Formula	Space group	Case	Theory	Remark	Result	experiment
orthorhombic AgSeTeY	Cmm2	-	r2SCAN+D3(BJ)-ATM	-	hole mass (harmonic mean over directions) 0.472 m_e; highest zone-centre vibration of the computed cell 187.6 cm⁻¹	-
tetragonal ordered Hf0.5Zr1.5Pd	P4mm	at 8 GPa	MS-B86bl	-	volume 19 Å³ per atom	-
monoclinic As2In4NP	Cm	+2% uniaxial strain along [001]	PBEsol	-	lowest optical phonon at the zone centre (negative if imaginary) 32.77 cm⁻¹	-
high-temperature tetragonal niobium oxyphosphate	-	+0.8% biaxial strain in the (100) plane	SevenNet-0+D3(BJ) (machine-learned potential)	-	lowest optical phonon at the zone centre (negative if imaginary) -31.09 cm⁻¹	-
orthorhombic Ni2Ta	Immm	-	LDA	-	formation energy -0.4 eV per atom	-
cubic MoVW2	Fm-3m	-	r2SCAN	-	density 14.13 g/cm³; mean distance to the nearest neighbour 2.698 Å; lattice constant a 6.230 Å; mean distance from the W site to its 8 nearest neighbours 2.698 Å	-
tetragonal AgPt2Zn	I-4m2	-	HSE06	-	volume 15 Å³ per atom	-
orthorhombic Al4Ni2TaTi	Pmm2	-3% uniaxial strain along [001], other dimensions held	EAM (force field)	doubtful: it relaxed to a cell whose proportions differ from the given one's by over 8%	energy relative to the unstrained cell 4.259 meV/atom; uniaxial stress, positive in tension -3.286 GPa	-
4H-tin disulfide	-	+0.75% shear strain between [1-100] and [11-20]	optB88-vdW	-	energy relative to the unstrained cell 0.177 meV/atom; shear stress 0.322 GPa	-
L12 CrNi3	-	+1% uniaxial strain along [001]	r2SCAN	-	density of states within about 0.2 eV of the Fermi level 1.070 states/eV per atom; mean Fermi velocity 2.142 10⁵ m/s; spin polarisation near the Fermi level 80.18 %; largest spin moment on one atom 2.672 μB; energy relative to the unstrained cell 0.405 meV/atom; uniaxial stress, positive in tension 1.363 GPa	-
tetragonal ordered Ga0.5Al0.5Sb	I-42d	-	PBEsol	-	volume 29 Å³ per atom	-
rhombohedral I4MgNb	R-3m	on the lattice of MgVI4	HSE06+D3(BJ)	doubtful: a missing or small moment may come from starting with too little spin, or none	density of states within about 0.2 eV of the Fermi level 0.394 states/eV per atom	-
CrHfAs2	P-3m1	+1% biaxial strain in the (0001) plane	N12	-	net magnetic moment 0.0 μB per atom	-
hexagonal BCTi	P63/mmc	on the lattice of ScBC	LDA	-	calculated band gap 0.0 eV	-
hexagonal LaPtSn	P-6m2	-3.6% biaxial strain in the (11-20) plane, other dimensions held	PBEsol	-	density of states within about 0.2 eV of the Fermi level 0.498 states/eV per atom; mean Fermi velocity 4.391 10⁵ m/s; energy relative to the unstrained cell 41.42 meV/atom; mean in-plane stress, positive in tension -8.464 GPa	-
rhombohedral AgBaGeSr	R3m	-	PET-MAD-S 1.6 (machine-learned potential)	without LO-TO splitting	highest zone-center phonon frequency 170 cm⁻¹	-
trigonal ordered In0.5Al1.5BP3	P3m1	-	N12	-	formation energy -0.2 eV per atom	-
tetragonal KO (potassium peroxide)	P42/mnm	-	MS2	-	onset of strong absorption (10 per μm) 5.661 eV; reflectance at 589 nm 5.878 %; refractive index at 589 nm 1.640; extinction coefficient at 589 nm 0.000; refractive index at 193 nm 1.846; extinction coefficient at 193 nm 0.264	-
Mn2AlB2 MAB phase	Cmmm	-	r2SCAN	-	lowest optical phonon at the zone centre (negative if imaginary) 218.9 cm⁻¹	-
tetragonal CuMoTi2	P4/mmm	-	RPA@r2SCAN	-	formation energy -0.1 eV per atom	-
infinite-layer CaCuO2	-	+3% biaxial strain in the (100) plane	HSE06	-	calculated band gap 0.0 eV	unstrained CaCuO2 (P4/mmm): band gap = 1.5 eV
monoclinic As8CoFeMn2	C2/m	-	PBEsol	-	net magnetic moment 0.1 μB per atom	-
trigonal Ag3F2H	P-3m1	on the lattice of Na3HF2	r2SCAN	-	density of states within about 0.2 eV of the Fermi level 0.070 states/eV per atom	-
hexagonal Mg3BN3 (magnesium boron nitride)	P63/mmc	at 8 GPa	PBEsol	without LO-TO splitting	highest zone-center phonon frequency 1863 cm⁻¹	-